Calculated properties

crystal  space group  theory  result  measured
Co2AgZn  C2/m, monoclinic  GGA-PBE  density of states within about 0.4 eV of the Fermi level 0.893 states/eV per atom; spin polarisation near the Fermi level -62.47 %; largest spin moment on one atom 1.612 μB  -
Ag  -  GGA-PBE  density of states within about 0.4 eV of the Fermi level 0.272 states/eV per atom; Drude plasma energy (mean over directions) 8.981 eV; resistivity times mean free path, ρλ (mean over directions) 8.692 10⁻¹⁶ Ω m²  plasma energy 9.2 eV (optical constants)